{"compound": "TaTi₃C₂As₂", "space_group": "P3m1", "method": "RPA@r2SCAN", "E_f [eV atom⁻¹]": -0.90}